- outward migration of oxygen at Ru(10-11), O coverage 10.6 atoms/nm² (7 per cell), most weakly bound atom moving from its most stable subsurface site (depth ≤ 2.15 Å) to its most stable surface site, the rest staying adsorbed: r²SCAN+rVV10 on rescaled rev-vdW-DF2 geometries (remark: not checked against measurements; a host atom moved far off its site) overall ΔE‡ (no ZPE correction) 0.38 eV
- fluorinated β-Ga2O3(010), with 11.6 F per nm², ligand transfer F* + BCl3 → Cl* + BFCl2, which hands Cl to a top Ga atom (originally bonded to 3 F and 2 O), 1.37 nm² cell: RPBE//r²SCAN+rVV10 (remark: r2SCAN+rVV10 missed its lab check on barriers; a higher saddle may lie on the way; a more strongly bound state lies off this path; no saddle was found; the ligand ends on another atom; the surface is metastable, as it has a lower form) overall barrier height with desorption, max(Ej − Ei) for state j after state i 0.00 eV